Compound, Symmetry, Functional, Enthalpy of formation [eV per atom]
hexagonal barium zirconium sulfide, P63/mmc, PET-MAD-S 1.6 (machine-learned potential), -2.11
CsRbGeI6, F-43m, DFT (PBE), -0.92